Compound, System, Functional, Remark, Centroid of the lowest majority-spin W d-derived conduction-band level above the VBM [eV], "E_min(W d, majority spin, CB) − E_VBM [eV]", "top of the lowest W d level for majority spin inside the conduction band, VBM-referenced [eV]", Lowest majority-spin W d-level occupancy in the CB [%], "W contribution to the lowest W d level in the conduction band, majority-spin channel [%]"
MgZnO2 (Pmc2₁) with 12.5% W substitution for Zn (2.6×10²¹ cm⁻³), "ordered-alloy crystal, periodically repeated neutral dopant, fixed undoped r2SCAN cell, mirror-only (m) site, no spin–orbit coupling", LAK on r2SCAN geometries, "not checked against measurements; the host is distorted throughout the cell; another form is close in energy, and other methods may prefer it; the valence band edge is ill-defined", 4.40, 4.18, 4.69, 0.0, 60